Task: estimate the HSE06 on r2SCAN geometries result for an In atom (bonded to 6 O; 3.87 Å from the defect) at interstitial H (charge -1; as a hydroxyl; nearest metals Zn at 2.3 Å, Ga at 2.3 Å, In at 2.6 Å, Ga at 2.7 Å and Ga at 3.2 Å) in InGaZnO₄ with an amorphous structure (remark: such values missed their lab check, which had only other elements; a learned potential made the glass; it may ionize in a larger cell; metals trap two of the electrons, and in HSE06 such forms are almost never as stable as charge +1; includes a lasting rearrangement of the glass).
Answer: quadrupole coupling C_Q of ¹¹⁵In 228 MHz